Calculated properties

When perovskite BaZrO3 with 2 Hf for Zr in 8 formula units (one quasi-random cell, stress-free, space group Cmcm, pseudocubic axes a ≤ b ≤ c) is calculated with PBEsol on r²SCAN+rVV10 geometries (remark: not checked against measurements; its symmetry isn't settled), the mean Born effective charge Z*aa of Zr is 6.06 e, the mean Zr BEC along b is 6.06 e, the avg. Zr Born effective charge (BEC, cc component) is 6.12 e, the mean Born effective charge Z*aa of O is -2.93 e, the mean O BEC along b is -2.93 e and the avg. O Born effective charge (BEC, cc component) is -2.93 e.